Calculated properties

Calculations on interstitial C near the interface of nitrided SiO2 on 4H-SiC(11-20) (5.3 Å into the amorphous SiO2 from interface 2, bonded to 1 O + 1 Si at charge +2, bonded to 1 O + 2 Si at charge -1) with TASK (remark: one site in one model; one charge is only metastable; includes a wider rearrangement of the stack; the same calculation in HSE06 missed its lab check) yield a +2/+1 trap level above the valence band edge of 4H-SiC of -0.10 eV, a +2/0 trap level above the valence band edge of 4H-SiC of -0.16 eV, a +1/0 trap level above the valence band edge of 4H-SiC of -0.21 eV and a 0/-1 trap level above the valence band edge of 4H-SiC of 3.48 eV.